Simulation summary

Compound & System & Theory & Remark & Result \\
\hline
otherwise Cl-terminated Si(001)-(2×1) & reaction Si2H6(g) → SiH3* + SiH3* (dissociative adsorption) at the two atoms of one dimer (bare Si and bare Si), 2.36 nm² simulation cell & transition-state theory on RPBE//r2SCAN+rVV10 & r2SCAN+rVV10 missed its lab check on barriers & lg(r/s⁻¹) per free surface site, gas → TS, 1 Torr, 400 °C -5.6; lg(r/s⁻¹) per free surface site, gas → TS, 1 Torr, 600 °C -3.9; lg(r/s⁻¹) per free surface site, gas → TS, 1 Torr, 800 °C -2.8; lg(r/s⁻¹) per free surface site, gas → TS, 1 Torr, 1000 °C -2.0 \\
amorphous SiO2 with 1.4 × 10¹⁴ free OH groups/cm² & etch step (*O)2SiF2 + HF(g) → (*O)SiF3 + *OH (HF breaking the Si-O back bond, with a neighbouring group of the surface as the proton's relay; once the site has reacted with 1 HF), reacting Si: initial d(Si-F) = 1.58, 1.58 Å, d(Si-O) = 1.59, 1.60 Å, 1.60 Å bond broken, 1.45 nm² supercell & transition-state theory on HSE06-D3(BJ)//r2SCAN+rVV10 with a CCSD(T) cluster correction & r2SCAN+rVV10 missed its lab check on barriers; one patch of a glass that a learned potential made; one site of one small amorphous model; other bonds change too; the surface is metastable, as it has a lower form & common logarithm of the rate in s⁻¹ per empty site for crossing the barrier from the gas at 1 Torr and 25 °C -16.0; common logarithm of the rate in s⁻¹ per empty site for crossing the barrier from the gas at 1 Torr and 250 °C -7.8; common logarithm of the rate in s⁻¹ per empty site for crossing the barrier from the gas at 1 Torr and 600 °C -3.3; log10 of the rate constant in s⁻¹ for reaction from the adsorbed state at 25 °C -12.1; log10 of the rate constant in s⁻¹ for reaction from the adsorbed state at 250 °C -1.5; log10 of the rate constant in s⁻¹ for reaction from the adsorbed state at 600 °C 4.2 \\
hydrogen-terminated (100) surface of Si0.5Ge0.5 (2×1 reconstruction, one H per dimer atom) & reaction Si-H* + AlMe3 → Si-AlMe2* + CH4 (ligand exchange on a hydrogen-ended surface), 1.22 nm² simulation cell & transition-state theory on rev-vdW-DF2//r2SCAN+rVV10 & not checked against measurements; one random arrangement of the alloy & lg(r/s⁻¹) per free surface site, gas → TS, 1 Torr, 100 °C -6.1; lg(r/s⁻¹) per free surface site, gas → TS, 1 Torr, 200 °C -4.7; lg(r/s⁻¹) per free surface site, gas → TS, 1 Torr, 300 °C -3.8; lg(r/s⁻¹) per free surface site, gas → TS, 1 Torr, 400 °C -3.1; log10 of the rate constant in s⁻¹ from the adsorbed state at 100 °C 0.6; log10 of the rate constant in s⁻¹ from the adsorbed state at 200 °C 3.1 \\
2×1-reconstructed Ge(100) with each dimer atom terminated by one H & reaction Ge-H* + TiCl4 → Ge-TiCl3* + HCl (ligand exchange on a hydrogen-ended surface), 1.28 nm² simulation cell & transition-state theory on rev-vdW-DF2//r2SCAN+rVV10 & not checked against measurements & lg(r/s⁻¹) per free surface site, gas → TS, 1 Torr, 100 °C -10.5; lg(r/s⁻¹) per free surface site, gas → TS, 1 Torr, 200 °C -7.9; lg(r/s⁻¹) per free surface site, gas → TS, 1 Torr, 300 °C -6.2; lg(r/s⁻¹) per free surface site, gas → TS, 1 Torr, 400 °C -5.0; log10 of the rate constant in s⁻¹ from the adsorbed state at 100 °C -3.4; log10 of the rate constant in s⁻¹ from the adsorbed state at 200 °C 0.0 \\
β-Si3N4(0001) terminated with 6.0 NH2 and 6.0 NH groups per nm² & reaction Hf-N-H* + SiH2I2 → Hf-N-SiH2I* + HI (next cycle's ligand exchange; following N-H* + HfCl4 → N-HfCl3* + HCl and then N-HfCl3* + NH3 → N-HfCl2(NH2)* + HCl and then N-HfCl2(NH2)* + NH3 → N-HfCl(NH2)2* + HCl and then N-HfCl(NH2)2* + NH3 → N-Hf(NH2)3* + HCl; the grafted Hf is bonded to one N and two NH2 of the surface), 1.50 nm² simulation cell & transition-state theory on RPBE//r2SCAN+rVV10 & r2SCAN+rVV10 missed its lab check on barriers; a higher saddle may lie on the way & lg(r/s⁻¹) per free surface site, gas → TS, 1 Torr, 400 °C -3.7; log10 of the rate constant in s⁻¹ from the adsorbed state at 100 °C -2.6; log10 of the rate constant in s⁻¹ from the adsorbed state at 200 °C 0.6; log10 of the rate constant in s⁻¹ from the adsorbed state at 300 °C 2.8; log10 of the rate constant in s⁻¹ from the adsorbed state at 400 °C 4.2 \\